formula & space group & system & theory & remark & result \\
\hline
OsO2Cl2 & I4/mmm & sheet, 3 layers & r2SCAN+D3(BJ)-ATM & doubtful & magnetic moment per atom 0.23 μB per atom \\
hexagonal yttrium zinc germanide (YZnGe) & P6$_{3}$/mmc & - & r²SCAN & - & cell parameter a 4.190 Å; cell parameter along the c axis 15.89 Å \\